Task: estimate the r2SCAN+rVV10 result for BiCmI6 (space group #5).
Answer: effective mass of electrons 26.00 m_0

Task: estimate the r2SCAN+U result for Rb2PbNiF6 (space group #225).
Answer: effective mass of electrons 2.60 m_0

Task: estimate the r2SCAN result for K3Bi3SnO8 (space group #166).
Answer: effective mass of electrons 0.54 m_0

Q: What does r2SCAN+rVV10 give for Ba2MnTe3 (space group #62)?
A: The effective mass of electrons is 0.58 m_0.

Q: What does r2SCAN give for Na2CdCl4 (space group #55)?
A: The effective mass of electrons is 0.45 m_0.

Task: estimate the r2SCAN result for LaGaOS2 (space group #57).
Answer: effective mass of electrons 0.96 m_0

Q: What does r2SCAN+rVV10 give for Ag2ZrCl6 (space group #148)?
A: The effective mass of electrons is 2.50 m_0.

Task: estimate the r2SCAN result for InNb(PO4)2(SO4) (space group #9).
Answer: effective mass of electrons 4.80 m_0

Task: estimate the r2SCAN+rVV10 result for AgIn2SbTe2 (space group #119).
Answer: effective mass of electrons 0.04 m_0

Task: estimate the r2SCAN+U+rVV10 result for MnGeO2Br (space group P21/m).
Answer: effective mass of electrons 3.30 m_0

Task: estimate the r2SCAN+rVV10 result for C8H24AsGaSi2 (space group #2).
Answer: effective mass of electrons 0.53 m_0

Q: What does r2SCAN+rVV10 give for C4H4N6 (space group #43)?
A: The effective mass of electrons is 6.00 m_0.

Q: What does r2SCAN+rVV10 give for RbBeP (space group #12)?
A: The effective mass of electrons is 0.84 m_0.

Q: What does r2SCAN+rVV10 give for BaSr2MgBr8 (space group P2/m)?
A: The effective mass of electrons is 0.45 m_0.

Q: What does r2SCAN give for Tl4AcNp3O12 (space group #229)?
A: The effective mass of electrons is 4.20 m_0.

Task: estimate the r2SCAN+rVV10 result for BaYAuSe3 (space group P21/m).
Answer: effective mass of electrons 0.45 m_0

Task: estimate the r2SCAN result for K2PbCdO4 (space group #10).
Answer: effective mass of electrons 0.39 m_0

Q: What does r2SCAN+U give for BiCu3Cr4O12 (space group Im-3)?
A: The effective mass of electrons is 3.90 m_0.

Q: What does r2SCAN+rVV10 give for Ba4Bi2S (space group #12)?
A: The effective mass of electrons is 0.41 m_0.

Task: estimate the r2SCAN+U+rVV10 result for FeRhI6 (space group #162).
Answer: effective mass of electrons 3.20 m_0

Q: What does r2SCAN+U give for Na6MnO4 (space group #186)?
A: The effective mass of electrons is 0.31 m_0.

Q: What does r2SCAN give for Ba3Ir(CN)3 (space group #176)?
A: The effective mass of electrons is 0.64 m_0.

Q: What does r2SCAN give for Ba2PrRuO6 (space group #225)?
A: The effective mass of electrons is 0.82 m_0.

Task: estimate the r2SCAN result for PbYCuO3 (space group Cmcm).
Answer: effective mass of electrons 0.77 m_0

Q: What does r2SCAN give for Eu(CH3ON)2(HCO2)3 (space group C2)?
A: The effective mass of electrons is 25.00 m_0.

Task: estimate the r2SCAN result for YTaO4 (yttrium tantalate) (space group #14).
Answer: effective mass of electrons 0.72 m_0

Task: estimate the r2SCAN result for Ba2YbTaO6 (space group #225).
Answer: effective mass of electrons 13.00 m_0

Q: What does r2SCAN+rVV10 give for CaPtCl6 (space group C2/c)?
A: The effective mass of electrons is 3.10 m_0.

Task: estimate the r2SCAN result for Cs4RbPu3O12 (space group #139).
Answer: effective mass of electrons 2.40 m_0

Task: estimate the r2SCAN result for BGO (bismuth germanate).
Answer: effective mass of electrons 1.80 m_0

Task: estimate the r2SCAN+U result for hexagonal elpasolite Cs2NaCrF6.
Answer: effective mass of electrons 14.00 m_0

Task: estimate the r2SCAN+rVV10 result for Cs3RbK4Br8 (space group #166).
Answer: effective mass of electrons 0.39 m_0